Calculated properties

At the r2SCAN+rVV10 level, XeF2/RuAl(110), clean surface (coverage 1.00 per nm², reacted: split into Xe (on Ru), F (on Al) and F (on Al and Ru), 2 Xe-F bonds opened) shows a net Bader charge on the adsorbate's original atoms of -1.66 e and an adsorbate-induced work function change of -0.16 eV.